Calculated properties

Within WC, rock-salt indium nitride (remark: doubtful) is found to have a DOS near EF (about ±0.2 eV) of 0.009 states/eV per atom.
Within DFT-LDA, the (010) face of orthorhombic YVSi2 (yttrium vanadium silicide) in Pmc2_1, no. 26 (10.7 Å thin film) is found to have a DOS near EF (about ±0.2 eV) of 0.860 states/eV per atom.